First-principles data

α-aluminum(III) oxide (No. 167), complex formed by a F-on-O substitution and a F-on-O substitution, charge 0, atom: F with 2 Al at 1.74 to 1.82 Å, part of the defect
functional: HSE06 ΔSCF on r2SCAN geometries
remark: such values missed their lab check, which had only other elements
F 1s binding energy minus that of fluorine substituting for oxygen in charge state +1: -2.07 eV

α-cristobalite SiO2(101) with 4.9 single silanols per nm², F atom (in ClF2; bonded to Cl; F-Cl 1.77 Å) of reacted ClF3 (split into ClF2HO (with OH from the slab, with no bond to the surface) and F (on Si)), coverage 0.61 per nm²
functional: PBEsol ΔSCF on r2SCAN+rVV10 geometries
remark: not checked against measurements; other products may be lower
F 1s XPS chemical shift from gas-phase ClF$_3$ (reference averaged over its chemically distinct F atoms bonded to Cl): -3.31 eV